{"formula": "the gas-phase dissociative ionization e⁻ + CH2NH2 → NH2⁺ + CH2 + 2 e⁻", "case": "parent molecule: aminomethyl radical", "xc": "r2SCAN-D4//ωB97X-D3(BJ)", "remark": "not checked against measurements", "thermochemical threshold energy at 0 K [eV]": 15.23}
{"formula": "Cl atom elimination from TeCl(NH₂) upon gas-phase electron capture to leave the Te(NH₂)⁻ anion", "xc": "r2SCAN-D4//ωB97X-D3(BJ)", "remark": "not checked against measurements", "thermochemical threshold energy at 0 K [eV]": 1.28}